Li2PbMgO4 (space group I-4m2)
functional: r2SCAN shifted to the HSE06 gap
refractive index at long wavelengths: 2.04
electronic permittivity: 4.16
refractive index at 589 nm: 2.13
birefringence at long wavelengths: 0.078
birefringence at 589 nm: 0.089
onset of direct absorption at 1 per μm: 3.13 eV

Cl7 Cs3 Nb1 (space group No. 127)
functional: r2SCAN+rVV10 shifted to the HSE06 gap
theoretical onset above band gap: 1.98 eV
onset of direct absorption at 10 per μm: 4.43 eV
direct absorption at 589 nm: 0.00 per μm
efficiency of an ideal solar cell 0.5 μm thick by direct absorption: 0.8 %

Ga1 Ge2 In2 Rh1 Sc3 (space group No. 38)
functional: r2SCAN
plasma frequency: 2.67 eV
rms Fermi velocity: 4.10 ×10⁵ m/s
resistivity times mean free path: 29.4 ×10⁻¹⁶ Ω m²
lowest plasma frequency: 2.65 eV
highest plasma frequency: 2.69 eV
resistivity times mean free path along best axis: 24.8 ×10⁻¹⁶ Ω m²

Al2 Ba1 Ni2 (space group No. 129)
functional: r2SCAN
resistivity times mean free path along worst axis: 35.9 ×10⁻¹⁶ Ω m²

ordered Hg0.5Cd0.5Cl (space group No. 166)
functional: r2SCAN+rVV10
electron mass (in the ab plane): 0.39 m_e
electron mass (along c): 0.29 m_e

Cl5 F1 Rb2 Ru1 (space group No. 107)
functional: r2SCAN+rVV10
energy above hull: 12 meV/atom
cohesive energy: 3.50 eV/atom
density: 3.39 g/cm³

Co2 In5 Sr1 (space group No. 71)
functional: r2SCAN
log moment slope with log volume: 0.98
hydrostatic bulk modulus: 56.2 GPa

Cd1 K1 N3 O6 (space group No. 146)
functional: HSE06
theoretical band gap: 4.14 eV

Al1 Cr2 Cs1 O8 (space group No. 12)
functional: r2SCAN
electron mass (along b): 3.8 m_e
electron mass (normal to the bc plane): 4.0 m_e
electron mass (along c): 12 m_e

Cu1 Sb1 Sr1 Te3 (space group No. 11), 121Sb Mössbauer spectrum
functional: r2SCAN+rVV10
isomer shift against InSb (Sb): -7.10 mm/s
quadrupole coupling (Sb): 2.73 mm/s
field gradient Vzz (Sb): -6.23 ×10²¹ V/m²
field gradient's asymmetry (Sb): 0.43

Li5 O4 Sb1 (space group No. 11)
functional: r2SCAN shifted to the HSE06 gap
refractive index at 589 nm (at 25° from c): 1.85
refractive index at 589 nm (along b): 1.94
refractive index at 589 nm (at 38° from a): 1.96

LiSr4Tm3Se8 (space group R-3m)
functional: r2SCAN+rVV10
nearest neighbours (Tm–Se): 2.84 Å
nearest neighbours (Li–Se): 2.86 Å
nearest neighbours (Sr–Se): 3.05 Å